{"formula": "monoclinic Ga7P5Sb2", "sg": "Cm, no. 8", "case": "Ga-site Sn (site 3 of 7), 1 out of 21", "xc": "DFT-r2SCAN", "substitution energy [eV]": 1.57}